## Ba₂Sr₂Cu (space group P4/mmm)
r²SCAN results
average Bader volume of Ba: 53.8 Å3
average Bader volume of Sr: 44.1 Å3
average Bader volume of Cu: 56.3 Å3